First-principles data

With DFT-r2SCAN, we obtain for rhombohedral Li$_8$TeO$_6$ [R$\bar{3}$, no. 148] a net magnetic moment μ of 0.00 μB per atom.